SiMe3(OH) adsorbed on hydroxylated anatase TiO2(001), with 4.7 terminal OH per nm², intact molecule, surface coverage 0.78 nm^-2 by ωB97M-V//r²SCAN+rVV10 (remark: not checked against measurements; the real surface's reconstruction is left out) → ΔE_ads (negative means binding) -0.92 eV
MoO2Cl2 adsorbed on chlorinated monoclinic HfO2(-111), with 2.3 terminal Cl and 6.9 bridging Cl per nm², coverage 0.76 per nm², intact by r²SCAN+rVV10 (remark: not checked against measurements) → ΔE_ads (negative means binding) -0.48 eV